First-principles data

ordered Cd0.25Hg0.75S0.25Te0.75 (space group Amm2, #38) | BEEF-vdW | volume 35.2 Å³ per atom
RuRhZnSn (space group F-43m) | PBEsol | volume 14.7 Å³ per atom
ordered Ta0.25Nb0.75Ni2Cu (space group Fmm2, #42) | PBEsol | volume 12.2 Å³ per atom
Hf4FePt (space group P4/mcc, #124) | r2SCAN | volume 19.0 Å³ per atom
LaIr2GaGe (space group P4/nmm, #129) | PBEsol | volume 18.4 Å³ per atom
Hf6CuTe2 (space group P-62m, #189) | r2SCAN | volume 20.6 Å³ per atom
PbSn2Te3 (space group Immm) | r2SCAN | volume 33.2 Å³ per atom
SrPdGa4 (space group Cmcm) | PET-OMat-S (machine-learned potential) | volume 20.4 Å³ per atom
TiCoAl2 (space group R-3m, #166) | r2SCAN | volume 14.6 Å³ per atom
Ag3AuIn8 (space group P422, #89) | PET-OMat-S (machine-learned potential) | volume 23.4 Å³ per atom
TaNi2P2 (space group P-3m1) | PET-OMat-S (machine-learned potential) | volume 13.6 Å³ per atom
Ca6VS4O4 (space group I4/mmm, #139) | PET-OMat-S (machine-learned potential) | volume 19.7 Å³ per atom
TiPt2Al (space group P4/mmm, #123) | PBEsol | volume 14.6 Å³ per atom
Sc5In2Al (space group I4/mmm, #139) | r2SCAN+D3(BJ)-ATM | volume 21.8 Å³ per atom
BSiGeP (space group P-4) | PET-OMat-S (machine-learned potential) | volume 16.2 Å³ per atom
Hf4Cu3AgGe8 (space group I-42m, #121) | r2SCAN | volume 16.5 Å³ per atom
ordered Al1.5Ga0.5Te5 (space group Cm, #8) | r2SCAN+rVV10 | volume 32.8 Å³ per atom
V3Ru (space group Cmcm, #63) | PBEsol | volume 12.9 Å³ per atom
YbNi4As2 (space group P4_2/mnm, #136) | r2SCAN | volume 13.7 Å³ per atom
CsLaTe2 (space group R3m, #160) | SevenNet-0 (machine-learned potential) | volume 44.6 Å³ per atom
Fe3Co3Pt2 (space group Fmmm, #69) | r2SCAN (remark: doubtful: it relaxed to a cell whose proportions differ from the given one's by over 8%) | volume 12.7 Å³ per atom
RbIF (space group Fmmm, #69) | SevenNet-l3i5 (machine-learned potential) | volume 31.6 Å³ per atom
ordered Sr0.25Ca0.75PdP (space group Pmm2, #25) | HISS | volume 20.4 Å³ per atom
ScSe5 (space group Cmcm, #63) | LDA | volume 24.3 Å³ per atom